{"compound": "monoclinic RbTaO3", "space_group": "C2/m", "system": "(110) surface", "method": "r2SCAN+rVV10", "γ_surf [J/m²]": 0.68}
{"compound": "Co3Ni8(31-2)", "space_group": "C2/m", "method": "r²SCAN", "r2SCAN-calculated oxygen adsorption energy ΔE_O [eV]": -0.206}
{"compound": "HfTiC2", "space_group": "R-3m", "system": "isolated W impurity", "method": "r²SCAN", "enthalpy of solution of W [eV]": -0.83, "E_sol(W) at the solubility limit [eV]": -0.20, "change in crystal volume on incorporating a single tungsten impurity [Å^3]": -0.9}
{"compound": "In5As3Se3", "space_group": "Cm", "method": "HSE", "calculated bandgap [eV]": 1.01}
{"compound": "CaZnO2", "space_group": "Pnma", "method": "r2SCAN+rVV10", "ΔHf [eV atom⁻¹]": -2.45}
{"compound": "LiGe3AsTe5", "space_group": "Cm", "method": "r2SCAN+rVV10", "ΔHf [eV atom⁻¹]": -0.18}
{"compound": "Cr2Ta2O11", "space_group": "R-3m", "method": "r2SCAN+U+rVV10", "net spin moment [μ_B/atom]": 0.00}
{"compound": "Zr2InC MAX phase", "method": "r2SCAN+rVV10", "ΔHf [eV atom⁻¹]": -0.85}